According to r²SCAN with half a core hole, an O atom (neighbours In at 2.08 Å (which has 5 O), In at 2.11 Å (5 O), In at 2.14 Å (6 O)) in amorphous InGaZnO4 (defect-free, quenched sample 4, 1 eV broadening, energy scale calibrated to ZnO's measured peak) (remark: not checked against measurements; a learned potential made the glass) has a peak absorption cross section at the oxygen K edge (1st peak out of 2) of 0.88 Mb and an absolute height of the 2nd of 2 peaks in the oxygen K-edge absorption spectrum of 0.95 Mb.